First-principles data

[DFT (PBEsol)] RuFeIrSi (F-43m, No. 216), point defect Au_{Ru}, 12.5% Au substitution: electronic density of states near the Fermi level (within about 0.4 eV) = 0.782 states/eV per atom, degree of spin polarisation around E_F = -53.10 %, total magnetization of the cell = 31.64 μ_B, maximum site-projected spin moment = 2.966 μ_B
[r²SCAN+SOC] Y6BS5 (C2/m, No. 12), point defect S_{i} (q = 0), 36-atom simulation cell: electronic density of states near the Fermi level (within about 0.4 eV) = 0.319 states/eV per atom
[vdW-DF-cx] SnF3 (C2/c): computed largest E_g near the Fermi energy = 3.370 eV, computed highest occupied to lowest unoccupied eigenvalue gap = 3.370 eV
[HSE06 hybrid DFT] In2Ga5P7 (Cm, No. 8), point defect Zn_{Ga} (site 1 of 5), 1/10 substitution: computed largest E_g near the Fermi energy = 2.018 eV, computed highest occupied to lowest unoccupied eigenvalue gap = 0.000 eV
[BLYP] IrNi3Se8, point defect V_{Se} (q = 0) (next to 3 Ni) in a sheet, 36-atom simulation cell: electronic density of states near the Fermi level (within about 0.4 eV) = 0.560 states/eV per atom
[r²SCAN+SOC] ScAu5 (P-62m, No. 189) (remark: doubtful: it includes the strain energy of another functional's geometry): heat of formation = -0.43 eV/atom
[DFT (PBEsol)] Hf2Ni2AlAs (I-42d, No. 122): heat of formation = -0.72 eV/atom
[HSE12] VIr2Zn (P4/mmm, No. 123), point defect Ga_{Zn}, 1/8 substitution: electronic density of states near the Fermi level (within about 0.4 eV) = 0.390 states/eV per atom
[PET-OMAD-S (machine-learned potential)] TaNi7 (P-6m2, No. 187), point defect V_{Ni} (q = 0) (site 2 of 3), 24-atom cell, Ta-rich growth conditions: ΔE_f = 1.45 eV
[MS0] KAg2PSe4 (I-42m), (100) surface, 10.3 Å film: EA = 3.39 eV
[r2SCAN meta-GGA] TaWO4, (100) slab, ~8 Å thick ({001} of the parent tetragonal lattice), outermost Ta replaced by Nb (remark: doubtful: the cells may differ in a second way, such as a distortion that only some of them made, so their differences needn't come from the stated change): WF = 3.45 eV
[MACE-MPA-0 (machine-learned potential)] Cd4Mg3ZnO8 (P1, No. 1): B_0 = 99 GPa
[r2SCAN meta-GGA] Li3CeBiAs (C2/m, No. 12): total magnetic moment per atom = 0.17 μ_B/atom
[DFT (PBEsol)] Sr3NiAg (C2/m, No. 12): B_0 = 16 GPa
[HSE06 hybrid DFT] Zr4OsRu3Fe4Sn4 (P-43m, No. 215): mixing energy relative to ZrRuFeSn and ZrOsFeSn in the P-43m structure = 3.944 meV/atom
[DFT (PBEsol)] (001) Ti2AlO5 surface (Cmcm, No. 63), 4.8 Å slab: WF = 3.48 eV
[r²SCAN+rVV10] CrCo3 (P4/mmm, No. 123), point defect Co_{Cr} (q = 0), 32-atom cell, Co-rich growth conditions (remark: doubtful): ΔE_f = -0.95 eV
[HSE06 hybrid DFT] Ni3GeSi2 (P21/m, No. 11): computed VBM–CBM gap = 0.00 eV
[HSE06 hybrid DFT] (100) YPt3P surface (I4mm, No. 107), 7.9 Å slab: WF = 4.08 eV
[PET-OMat-S (machine-learned potential)] CsCuSe4 (P212121, No. 19), point defect Ar_{i} (q = 0), vs. pure elements, 48 atoms/cell: ΔE_f = 0.95 eV
[PBEsol+DMFT] Mn3GaC (R-3m, No. 166), point defect Hg_{Ga}, 1/7 substitution: largest long-lived d-shell local moment in the paramagnetic state = 2.585 μ_B, highest instantaneous on-site magnetic moment of the d electrons = 3.026 μ_B
[r2SCAN meta-GGA] HfZr2Se2Te4 (Cm, No. 8) (remark: doubtful: it includes the strain energy of another functional's geometry): heat of formation = -1.21 eV/atom
[r2SCAN meta-GGA] In2AlP3 (C2221, No. 20), point defect V_{Al} (q = 0), 24-atom simulation cell: average outward displacement of the defect's nearest neighbors = -0.074 angstrom, maximum host-atom displacement = 0.121 angstrom
[AM05] V2AlN (P63/mmc, No. 194) (remark: doubtful: it includes the strain energy of another functional's geometry): heat of formation = -0.96 eV/atom
[HSEsol] (11-20) SrAlSiH surface (P3m1, No. 156), 12.6 Å slab: EA = 3.23 eV
[r²SCAN+rVV10] MoReS3Te (Pm, No. 6): electronic density of states near the Fermi level (within about 0.4 eV) = 0.408 states/eV per atom
[r²SCAN+rVV10] Cu2NiAsS4 (I-42m, No. 121), point defect Zn_{Cu}, 1/8 substitution: electronic density of states near the Fermi level (within about 0.4 eV) = 0.499 states/eV per atom
[r2SCAN meta-GGA] MgLa3Al2 (P-3m1): cell length a = 5.461 angstrom, unit cell dimension c = 13.39 angstrom
[DFT (PBEsol)] (10-10) Co4ZnGa3 surface (R-3m, No. 166), 4.6 Å slab: electronic density of states near the Fermi level (within about 0.2 eV) = 0.836 states/eV per atom, degree of spin polarisation around E_F = -40.75 %, maximum site-projected spin moment = 1.452 μ_B
[DFT (PBEsol)] Fe4IrAl5, (110) slab, thickness ~8 Å, In replacing the outermost Al atoms: electronic density of states near the Fermi level (within about 0.2 eV) = 0.837 states/eV per atom, degree of spin polarisation around E_F = -31.06 %, maximum site-projected spin moment = 2.119 μ_B
[MS-B86bl] Nb2Pd2Pt (Cmcm, No. 63) (remark: doubtful: it includes the strain energy of another functional's geometry): heat of formation = -0.45 eV/atom
[DFT-LDA] Sr2CdAs2 (Cmc21), (100) surface, 8.8 Å film: EA = 3.15 eV